At the revPBE+D3 level, ordered Sn$_{0.75}$Ge$_{0.25}$O$_{2}$ (space group No. 47) ([001], [010] shear strain component = +0.75%) shows a mean electron effective mass of 0.22 electron masses. At the LDA level, ordered In$_{0.25}$Ga$_{0.75}$P$_{0.75}$As$_{0.25}$ (space group No. 8) (-3% (001) biaxial strain, out-of-plane dimension fixed) shows a mean electron effective mass of 0.12 electron masses.